Computed values

At the HSE06 on r2SCAN+rVV10 geometries level, antipolar orthorhombic (Pbca) HfO2 co-doped with 6.25 cat.% La and 6.25 cat.% Ta (epitaxially strained to the (001) plane of the polar phase at 0% biaxial strain, in its own lowest-energy orientation, single Hf28La2Ta2O64 SQS) (remark: not checked against measurements) shows a highest filled level relative to the polar Pca21 film's (aligned at the anions) of -0.02 eV and a lowest empty level relative to the polar Pca21 film's (aligned at the anions) of -0.09 eV. At the HSE06 on r2SCAN+rVV10 geometries level, tetragonal (P42/nmc) Hf0.5Zr0.5O2 with Ba on 3.12% of the cation sites and compensating vacancies on 1.56% of the O sites (clamped to the polar phase's (111) plane at -2% biaxial strain, in its own lowest orientation, one quasi-random Zr16Hf15BaO63 cell) (remark: not checked against measurements; the tetragonal cell is distorted, and is tetragonal only on average) shows a highest filled level relative to the polar Pca21 film's (aligned at the anions) of -0.01 eV and a lowest empty level relative to the polar Pca21 film's (aligned at the anions) of 0.22 eV.